Compound  System  Method  Remark  Shift of the onset of the O K-edge absorption (relative to the same atom without the defect) [eV]  Shift of the centroid of the O K-edge absorption (relative to the same atom without the defect) [eV]
low-density amorphous structure of InGaZnO4 at 5.53 grams per cubic centimetre  O atom (of a hydroxyl; neighbours Zn at 1.96 Å (which has 5 O), Ga at 2.10 Å (5 O), Zn at 2.40 Å (5 O); H at 0.973 Å; 0.97 Å from the defect) at interstitial H (charge +1; as a hydroxyl; nearest metals Zn at 2.4 Å, Ga at 2.7 Å, Zn at 2.8 Å, Ga at 2.8 Å and Zn at 2.9 Å)  r²SCAN with half a core hole  such values missed their lab check; a learned potential made the glass  2.07  0.97
amorphous Ga-Zn oxide (Ga:Zn = 1:5)  O atom (neighbours Zn at 1.97 Å (which has 3 O), Zn at 1.98 Å (4 O), Zn at 1.98 Å (3 O), Zn at 1.98 Å (4 O); 2.65 Å from the defect) at an O vacancy (charge 0; the missing O was bonded to 4 Zn; nearest metals Zn at 1.5 Å, Zn at 1.8 Å, Zn at 1.9 Å, Zn at 2.5 Å and Zn at 3.3 Å)  r²SCAN with half a core hole  such values missed their lab check; a learned potential made the glass  -0.30  -0.01
non-crystalline Ga-Zn oxide of metal composition Ga:Zn = 5:1  O atom (neighbours Ga at 1.84 Å (which has 4 O), Ga at 1.84 Å (4 O), Zn at 2.06 Å (4 O); 2.35 Å from the defect) at an O vacancy (charge +2; the missing O was bonded to 3 Ga and 1 Zn; nearest metals Zn at 2.3 Å, Ga at 2.4 Å, Ga at 2.5 Å, Ga at 2.6 Å and Ga at 3.2 Å)  LAK with a full core hole on r²SCAN geometries  such values missed their lab check; a learned potential made the glass; includes a lasting rearrangement of the glass  -0.18  -0.02
amorphous oxide with a metal composition of In:Ga:Zn = 1:1:2  O atom (neighbours Zn at 1.92 Å (which has 4 O), Zn at 2.01 Å (3 O), Zn at 2.07 Å (4 O), Zn at 2.13 Å (4 O); 2.49 Å from the defect) at an O vacancy (charge 0; the missing O was bonded to 1 In and 3 Zn; nearest metals In at 1.6 Å, Zn at 1.8 Å, Zn at 2.3 Å, Zn at 2.4 Å and Ga at 3.6 Å)  r²SCAN with half a core hole  such values missed their lab check; a learned potential made the glass  -0.04  -0.41